| Compound | Space group | System | Theory | Remark | Defect formation enthalpy ΔHf [eV] |
|---|---|---|---|---|---|
| Rh6BSn4 | P63/mmc | neutral Sn vacancy (site 1 of 3), 44-atom cell, from the pure elements | r2SCAN+SOC | doubtful: it includes the strain energy of another functional's geometry | 3.5 |
| monoclinic TiNb2Ta4C7 | Cm | neutral vacant Nb site (Va_Nb) (site 1 of 2), 42-atom cell, from the pure elements | DFT (PBEsol) | doubtful | 4.4 |
| tetragonal AlPtLaSi2 | I4mm | neutral interstitial La (La_i), 45-atom cell, from the pure elements | SevenNet-l3i5 (machine-learned potential) | - | 3.3 |
| TaRu3IrCo3 | P-4m2 | neutral Ir vacancy, 32-atom cell, from the pure elements | DFT (PBEsol) | - | 2.8 |
| hexagonal CuPdLa2Ge2 | P-6m2 | neutral vacant Ge site (Va_Ge) (next to 3 Pd), 24-atom cell, from the pure elements | r2SCAN meta-GGA | doubtful: the cell's symmetry or starting geometry may have kept it from a lower structure | 2.5 |
| monoclinic Hg7Se3Te4 | Cm | neutral vacant Hg site (Va_Hg) (site 4 of 7), 42-atom cell, from the pure elements | r2SCAN meta-GGA | - | 1.5 |
| monoclinic Al8CuMoTa | Cm | neutral vacant Al site (Va_Al) (next to 8 Al, 2 Cu and 2 Ta), 33-atom cell, from the pure elements | DFT-LDA | doubtful: it includes the strain energy of another functional's geometry | 1.8 |
| trigonal CoAgK2H6 | P-3m1 | neutral interstitial K (K_i), 30-atom cell, from the pure elements | HSE06 hybrid DFT | doubtful: it includes the strain energy of another functional's geometry | 1.9 |